Simulation summary

| formula | symmetry | case | expt. | method | remark | result |
|---|---|---|---|---|---|---|
| P | - | Sb_P center in a sheet, 12.5% Sb doping | - | revTPSS | doubtful | electron affinity χ 4.31 eV |
| trigonal GeSi₉C₂ | P3m1, No. 156 | As_Si center (site 2 of 9), 11.1% As doping | - | PBEsol | - | mean density of states in a window of roughly ±0.4 eV centred on EF 0.217 states/eV per atom |
| 2H-SnS₂ | P3̄m1, No. 164 | nanosheet, 3L | SnS2 (P-3m1): electron affinity 4.2 eV | HSE06 | - | electron affinity χ 4.92 eV |
| chalcopyrite CuBS₂ | - | Cl_S center, sublattice concentration 1/16 | - | PBE+D3 | doubtful: it includes the strain energy of another functional's geometry | energy of substitution 1.73 eV |